DFT results

ligand-exchange pathway from CuI + Al(CH3)3 to Cu(CH3) + Al(CH3)2I in the gas phase by collision-limit rate theory on CCSD(T)//ωB97X-D3(BJ) (remark: not checked against measurements; no saddle was found, and the real rate may be far lower; the pair may be trapped as a complex) -> log10 of an upper limit on the rate constant (cm³ molecule⁻¹ s⁻¹) at 100 °C in the high-pressure limit -12.0, log10 of an upper limit on the rate constant (cm³ molecule⁻¹ s⁻¹) at 200 °C in the high-pressure limit -11.4, log10 of an upper limit on the rate constant (cm³ molecule⁻¹ s⁻¹) at 300 °C in the high-pressure limit -10.9, log10 of an upper limit on the rate constant (cm³ molecule⁻¹ s⁻¹) at 400 °C in the high-pressure limit -10.6
amorphous In-Zn-O with In:Zn = 1:5, O atom (bonded to 1 In and 3 Zn; 2.82 Å from the defect) at an O vacancy holding one H (charge -1; as H on metal; the missing O was bonded to 4 Zn; nearest metals Zn at 1.8 Å, Zn at 1.9 Å, Zn at 2.4 Å, Zn at 2.6 Å and Zn at 3.2 Å) by DFT-r2SCAN (remark: such values missed their lab check; a learned potential made the glass; it may ionize in a larger cell; metals trap two of the electrons, and in HSE06 such forms are almost never as stable as charge +1) -> oxygen-17 quadrupolar coupling C_Q -1.68 MHz, η (EFG) 0.38
Mo [#229], isolated 1.82 nm thick (111) slab, 20 monolayers, 300 K, transport along [10-1], projected onto atomic spheres by DFT-r2SCAN -> ballistic conductance projected onto layer 7 from the top, normalized to the total 4.8 %, ballistic conductance projected onto layer 8 from the top, normalized to the total 4.7 %, ballistic conductance projected onto layer 9 from the top, normalized to the total 4.9 %, ballistic conductance projected onto layer 10 from the top, normalized to the total 4.7 %
hexagonal Laves phase YOs2, r2SCAN lattice parameters and atomic positions by LAK + Boltzmann transport with a constant relaxation time (remark: the same calculation in r2SCAN missed its lab check on Hall coefficients for a constant mean free path; a component's sign depends on the scattering that is assumed) -> ordinary RH (B ∥ a, B → 0, 295 K) 2.21 ×10⁻¹⁰ m³/C, low-field ordinary Hall coefficient RH at 295 K for B ∥ c -0.661 ×10⁻¹⁰ m³/C, ordinary Hall effect (OHE) coefficient averaged over orientations at 295 K (weak field, negative for electrons) 1.25 ×10⁻¹⁰ m³/C
gas-phase reaction Zr(MeCp)2Me(OMe) + HF → Zr(MeCp)2MeF + MeOH by ωB97M-V//PBE0-D3(BJ) (remark: not checked against measurements; the reactants first form a complex; the barrier from the reactants' complex may be much higher) -> enthalpy of activation, ΔH‡, at T = 298 K for a single step, with separated reactants as the zero of enthalpy -32.1 kJ mol⁻¹, ΔG^‡ at 298 K, 1 bar for one step, referenced to isolated reactants 15 kJ mol⁻¹, ΔG^‡ at 500 K, 1 bar for one step, referenced to isolated reactants 47 kJ mol⁻¹, ΔG^‡ at 700 K, 1 bar for one step, referenced to isolated reactants 80 kJ mol⁻¹
adsorbed CH3Cl on Si–Ti-terminated C54-TiSi2(131) (lattice constants ordered a < b < c) by rev-vdW-DF2 (remark: this method missed its lab check on binding energies) -> harmonic-oscillator adsorption free energy at 10 Pa, 200 °C 0.17 eV, harmonic-oscillator adsorption free energy at 10 Pa, 300 °C 0.39 eV, harmonic-oscillator adsorption free energy at 10 Pa, 400 °C 0.61 eV
free-standing slab model of the (011) surface of polar orthorhombic Pmn2_1 HfO2 containing 4 cation layers, surfaces labeled by the direction of P in the as-cut film, nothing adsorbed, axes of the 3.4 × 5.1 × 3.8 Å cell by PBEsol on r2SCAN+rVV10 geometries (remark: not checked against measurements; the film left that phase as it relaxed, and what it became depends on the search) -> surface excess energy per unit area relative to the parent crystal, averaged over both sides 0.938 J/m², relative energy with the bulk monoclinic (P21/c) phase set to zero 433.1 meV per cation, electron potential energy in vacuum outside the positive polar surface minus that outside the negative one 0.00 eV
clean NiSi(010) (Pnma setting, b the shortest axis), C atom (bonded to 3 H and C) of intact adsorbed EtOH, at a coverage of 0.89/nm² by PBEsol ΔSCF on r2SCAN+rVV10 geometries (remark: its lab check passed, but had no case like this; the thin slab distorts; the surface is metastable, as it has a lower form; the hole is probably overscreened in this small cell) -> C 1s core-electron binding energy (CEBE) from EF on a scale anchored to one measured line 285.54 eV
B3 AlP, W-on-Al substitution by DD-RSH-CAM (remark: a charge may not be stable) -> highest stable defect charge state 2 e, q_min (lowest stable charge state) -1 e
bare Si(001)-2×1 capped with three atomic layers of Ge, reaction Si2H6(g) → Si2H5* + H* (dissociative adsorption) at the two atoms of one dimer (bare Ge and bare Ge), A = 2.36 nm² per surface cell by transition-state theory on HSE06-D3(BJ)//r2SCAN+rVV10 (remark: r2SCAN+rVV10 missed its lab check on barriers) -> lg(k/s⁻¹), adsorbed state → TS, at 800 °C 9.3, lg(k/s⁻¹), adsorbed state → TS, at 1000 °C 9.8
bare tungsten(110), HfI4 adsorbed on a full inhibitor layer of 3-hexyne (bound by hexyne → C6H9* + ½ H2; 3.4 per nm²), less one molecule per cell,, A = 1.48 nm² per cell by r2SCAN+rVV10 (remark: not checked against measurements) -> molecular ΔE_ads (negative for binding) -0.88 eV
the aqueous oxidation of the Si-Si bond of SiH2(OH)-SiH2F (a cluster model of silicon) by H2O2, 3 further explicit waters, etchant at 1 mol/L, multistep oxidation by LC-ωPBE-D3(BJ)/SMD//B3LYP-D4 (remark: this method missed its lab check; the change with temperature is unreliable) -> per-bond log10 TST rate (rate in s⁻¹) for 1 M etchant at T = 80 °C -1.1